Calculated properties

At the r2SCAN level, the (102) surface of Li3Fe3Ga2Se8 [P-4] (slab: large) shows a r2SCAN-calculated hydrogen adsorption energy ΔE_H of 0.61 eV, a *CO adsorption energy ΔE from r2SCAN of -0.25 eV and a r2SCAN adsorption energy of H relative to that of CO of 0.86 eV.